Li3Sc(BO3)2 (P21/c), electrons as charge carriers by HSE06+SOC → maximum power factor divided by relaxation time at 300 K 9.4 ×10¹⁰ W/(m K² s), maximum power factor divided by relaxation time at 600 K 18 ×10¹⁰ W/(m K² s), maximum power factor divided by relaxation time at 900 K 20 ×10¹⁰ W/(m K² s)